Crystal, Symmetry, Case, Method, Remark, Result, experiment
titanium vanadium molybdenum telluride Ti2VMoTe5, P21/m, -, r²SCAN+rVV10, the magnetic order is undecided, "maximum local magnetic moment 2.39 μB; μ_0M_s 0.03 T; magnitude of the spin polarisation P at the Fermi energy 31 %; lowest energy among non-FM spin configurations, referenced to FM -3 meV per magnetic atom", -
indium ruthenium oxide InRuO3, P-1, -, DFT (r2SCAN), -, mean atomic volume 12 Å³/atom, -
lithium rhenium oxide LiReO4, P63mc, -, r²SCANh, -, magnetic moment 0.0 Bohr magnetons per atom, -
LaNb8O14, Pbam, -, DFT (r2SCAN), -, magnetic moment 0.0 Bohr magnetons per atom, -
zirconium titanium chromium germanide ZrTiCr2Ge2, Pmn21, -, DFT (r2SCAN), -, heat of formation -0.5 eV atom⁻¹, -
Co2Fe2O10PV, C2, -, r²SCAN+U, -, "maximum local magnetic moment 3.95 μB; μ_0M_s 0.00 T; lowest energy among non-FM spin configurations, referenced to FM -74 meV per magnetic atom", -
Lu3MgZrN5, P3m1, (01-12) surface, DFT (r2SCAN), -, γ_surf 1.7 J/m², -
AuGeSb, P213, -, r²SCAN+D4, -, heat of formation 0.0 eV atom⁻¹, -
ClF5(120), I4, -, DFT (r2SCAN), -, valence band maximum below the vacuum level 9.6 eV, -
NbO4Se, Pnma, -, HSE06+D3, -, magnetic moment 0.0 Bohr magnetons per atom, -
sodium nickel aluminum oxide Na10Ni7Al12O36, C2/m, -, DFT (r2SCAN), -, calculated Eg 1.5 eV, -
niobium beryllium boride NbBeB, P-6m2, -, DFT (r2SCAN), -, shear modulus of elasticity 220 GPa; Young's modulus 503 GPa, -
yttrium gold fluoride YAuF6, P422, -, DFT (r2SCAN), -, mean atomic volume 15 Å³/atom, -
S5Se5W3, P1, -, r²SCAN+rVV10, -, mean atomic volume 22 Å³/atom, -
yttrium sulfide Y2S3, R-3c, spin-unpolarized, r²SCAN+rVV10, -, heat of formation -2.4 eV atom⁻¹, Y2S3 (P21/m): formation enthalpy -1180 kJ/mol (298 K)
Se4SiZr, P21/c, -, r²SCAN+rVV10, -, mean atomic volume 26 Å³/atom, -